First-principles data

| compound | case | method | remark | result |
|---|---|---|---|---|
| bare Cu(111) | reaction Hf(NO3)4 → HfN4O12* (with its ring open) at a full inhibitor layer of aniline (bound by aniline → C6H6N* + ½ H2; 5.4 per nm²), 1.48 nm² cell | rev-vdW-DF2//r²SCAN+rVV10 | not checked against measurements; a surface atom is drawn up, over an unknown barrier; an unconfirmed saddle; its electronic state is in doubt | TS energy relative to separated reactants 0.98 eV; ΔE‡ (from the adsorbed state) 1.44 eV |
| amorphous SiO2 with 4.1 OH per nm² | reaction [C2H3O2]* + TiCl4 → Cl* + [C2H3O2]TiCl3 at a full inhibitor layer of acetic acid (bound by AcOH + OH* → C2H3O2* + H2O; 3.4 per nm²), 1.45 nm² cell | ωB97M-V//r²SCAN+rVV10 | not checked against measurements; an unconfirmed saddle; one patch of a glass that a learned potential made; the slab has a lower form | TS energy relative to separated reactants 0.45 eV; ΔE‡ (from the adsorbed state) 1.32 eV |
| TiN (100), bare | reaction Mo(NtBu)2(NMe2)2 → Mo(NtBu)2(NMe2)* + NMe2* (Mo(NtBu)2(NMe2)2 = bis(tert-butylimido)bis(dimethylamido)molybdenum) at a full inhibitor layer of trimethoxy(propyl)silane (bound by Si(nPr)(OMe)3 → SiC5H13O2* + CH3O*; 1.7 per nm²), surface cell area 1.78 nm² | r²SCAN+rVV10 | not checked against measurements; its electronic state is in doubt | TS energy relative to separated reactants 1.36 eV; ΔE‡ (from the adsorbed state) 2.08 eV; inhibitor-induced shift in transition-state energy (inhibited minus uninhibited surface, each at its best site) 4.39 eV |
| a-SiCN:H (21 at.% H, Si46N32C26H28) | reaction Si-H + H2O → Si-OH + H2 of one molecule with one Si-H bond, at one 1.49 Å bond picked for a low transition state and for a low product, with the attacked Si bonded to 1 H and 3 N, and the leaving H to 1 Si | PBE0-D3(BJ) on r²SCAN+rVV10 geometries | barely checked against measurements; the glass is a bond-switching model; this glass's gap and easiest reactions may be those of defects; probably about 0.2 eV too low, to judge by coupled cluster on molecules | relative TS energy ΔETS (w.r.t. the gas-phase reactant and guest-free glass) 0.87 eV; activation energy Ea from the lowest-energy pre-reaction state at the bond 1.53 eV |
| amorphous Si3N4 with 4.3 NH2 and 4.3 NH per nm² | reaction [C5H7O2]* + Ru(cymene)(chd) → [C5H7O2]Ru(cymene)* + chd (Ru(cymene)(chd) = (1,3-cyclohexadiene)(p-cymene)ruthenium) at a full inhibitor layer of acetylacetone (enol) (bound by Hacac + NH2* → C5H7O2* + NH3; 3.4 per nm²), less one molecule per cell,, 1.16 nm² cell | HSE06-D3(BJ)//r²SCAN+rVV10 | not checked against measurements; from a constrained structure, not a true saddle; its edge-sharing tetrahedra may be unusually reactive; one patch of a glass that a learned potential made; the products lie above the transition state; the slab has a lower form | TS energy relative to separated reactants 2.11 eV |
| W(110) (clean surface) | reaction Mo(NtBu)2(NMe2)2 → Mo(NtBu)(NMe2)2* + NtBu* (Mo(NtBu)2(NMe2)2 = bis(tert-butylimido)bis(dimethylamido)molybdenum) at a full inhibitor layer of ethanol (bound by EtOH → C2H5O* + ½ H2; 6.7 per nm²), surface cell area 1.48 nm² | rev-vdW-DF2//r²SCAN+rVV10 | not checked against measurements; a structure isn't fully relaxed; from a constrained structure, not a true saddle; its electronic state is in doubt; the inhibitors move aside, over an unknown barrier | TS energy relative to separated reactants 7.17 eV; ΔE‡ (from the adsorbed state) 7.88 eV; inhibitor-induced shift in transition-state energy (inhibited minus uninhibited surface, each at its best site) 11.62 eV |
| a-Al2O3 (7.2 OH/nm²) | reaction O-H* + InMe3 → O-InMe2* + CH4 (InMe3 = trimethylindium), surface cell area 1.11 nm² | rev-vdW-DF2//r²SCAN+rVV10 | r2SCAN+rVV10 missed its lab check on barriers; one patch of a glass that a learned potential made; the slab has a lower form | TS energy relative to separated reactants -0.69 eV |
| Co(0001) (clean surface) | reaction HfCl4 → HfCl3* + Cl* at a full inhibitor layer of butanethiol (bound by BuSH → C4H9S* + ½ H2; 6.1 per nm²), surface cell area 1.47 nm² | rev-vdW-DF2//r²SCAN+rVV10 | not checked against measurements; an inhibitor lifts off the surface, over an unknown barrier; from a constrained structure, not a true saddle; includes a rearrangement of the surface | TS energy relative to separated reactants 2.23 eV; ΔE‡ (from the adsorbed state) 2.49 eV; inhibitor-induced shift in transition-state energy (inhibited minus uninhibited surface, each at its best site) 3.97 eV |
| Mo(110) (clean surface) | reaction [C4H9S]* + TaCl5 → Cl* + [C4H9S]TaCl4 at a full inhibitor layer of butanethiol (bound by BuSH → C4H9S* + ½ H2; 5.9 per nm²), surface cell area 1.54 nm² | r²SCAN+rVV10 | not checked against measurements; an inhibitor lifts off the surface, over an unknown barrier; includes a rearrangement of the surface; the top may be a constrained point on the way into the layer | TS energy relative to separated reactants 1.29 eV |
| Ru(0001) (clean surface) | reaction RuO4 → RuO3* + O* at a full inhibitor layer of butylphosphonic acid (bound by BuPO3H2 → PC4H10O3* + ½ H2; 5.7 per nm²), less one molecule per cell,, surface cell area 1.57 nm² | optB88-vdW//r²SCAN+rVV10 | not checked against measurements; other bonds change too; the reference layer relaxed to a lower form; the top may be a constrained point on the way into the layer | TS energy relative to separated reactants -1.22 eV; inhibitor-induced shift in transition-state energy (inhibited minus uninhibited surface, each at its best site) 3.34 eV |
| amorphous HfO2 with 6.7 OH per nm² | reaction O-H* + HfCp(NMe2)3 → O-Hf(C5H5)(NMe2)2* + HNMe2 (HfCp(NMe2)3 = (cyclopentadienyl)tris(dimethylamido)hafnium) at a full inhibitor layer of 2,2,6,6-tetramethyl-3,5-heptanedione (enol) (bound by Hthd + OH* → C11H19O2* + H2O; 1.7 per nm²), 1.19 nm² cell | ωB97M-V//r²SCAN+rVV10 | not checked against measurements; from a constrained structure, not a true saddle; one patch of a glass that a learned potential made | TS energy relative to separated reactants 3.49 eV; ΔE‡ (from the adsorbed state) 4.38 eV; inhibitor-induced shift in transition-state energy (inhibited minus uninhibited surface, each at its best site) 5.30 eV |
| a-Ta2O5 (4.7 OH/nm²) | reaction O-[C4H12NSi]* + MoO2Cl2 → O-MoO2Cl* + [C4H12NSi]Cl at a full inhibitor layer of bis(dimethylamino)dimethylsilane (bound by SiMe2(NMe2)2 + H* → SiC4H12N* + C2H7N; 3.1 per nm²), less one molecule per cell,, surface cell area 1.27 nm² | rev-vdW-DF2//r²SCAN+rVV10 | not checked against measurements; one patch of a glass that a learned potential made; the slab has a lower form | TS energy relative to separated reactants 1.10 eV; ΔE‡ (from the adsorbed state) 1.50 eV; reaction energy with the products still adsorbed, referenced to the separated reactants 0.06 eV; reaction energy from the separated reactants to the separated products -0.10 eV |
| hydrogenated a-SiC containing 42 atom % H (Si40C44H60 supercell) | reaction Si-Si + NH3 → Si-NH2 + H-Si of one molecule with one Si-Si bond, attack on one representative Si center with 1 H, 2 C and 1 Si neighbors, breaking its 2.31 Å bond to Si with 2 C and 2 Si neighbors at 103°, 113° and 114° to that bond | r²SCAN+rVV10 | barely checked against measurements; the glass is a bond-switching model; other bonds change too; probably about 0.2 eV too low, to judge by coupled cluster on molecules | relative TS energy ΔETS (w.r.t. the gas-phase reactant and guest-free glass) 2.90 eV; activation energy Ea from the lowest-energy pre-reaction state at the bond 2.99 eV |
| hydroxylated monoclinic ZrO2(-111), with 4.5 bridging OH per nm² | reaction BuSH → SBu* + H* (by S-H scission; BuSH = butanethiol), 1.33 nm² cell | optB88-vdW//r²SCAN+rVV10 | r2SCAN+rVV10 missed its lab check on barriers | TS energy relative to separated reactants -0.96 eV |
| LaAlO3 (amorphous) | reaction La-O + H2O → La-OH + H-O of one molecule with one La-O bond, at a representative 2.5 Å La–O bond, with the attacked La coordinated by 8 O, and the leaving O by 1 Al and 3 La at 92°, 98° and 104° to that bond | PBE0-D3(BJ) on r²SCAN+rVV10 geometries | barely checked against measurements; a learned potential made the glass; other bonds change too; probably about 0.2 eV too low, to judge by coupled cluster on molecules; the search is unsure in glasses with a metal; the attacked bond doesn't fully break; a higher saddle may lie on the way | relative TS energy ΔETS (w.r.t. the gas-phase reactant and guest-free glass) 0.41 eV |
| H-free a-SiO_xC_y with 9 at.% C (cell composition Si42C10O64) | reaction Si-O + H2O → Si-OH + H-O of one molecule with one Si-O bond, min. found across such bonds | rev-vdW-DF2 on r²SCAN+rVV10 geometries | barely checked against measurements; the glass is a bond-switching model; probably about 0.2 eV too low, to judge by coupled cluster on molecules | relative TS energy ΔETS (w.r.t. the gas-phase reactant and guest-free glass) -0.04 eV |
| Si2N2O (amorphous) | reaction Si-N + HF → Si-F + H-N of one molecule with one Si-N bond, one representative 1.75 Å bond, attacked Si coordinated by 2 O and 2 N, leaving N by 3 Si at 131° and 132° to that bond | PBE0-D3(BJ) on r²SCAN+rVV10 geometries | barely checked against measurements; a learned potential made the glass; probably about 0.2 eV too low, to judge by coupled cluster on molecules | relative TS energy ΔETS (w.r.t. the gas-phase reactant and guest-free glass) 1.44 eV; activation energy Ea from the lowest-energy pre-reaction state at the bond 1.66 eV |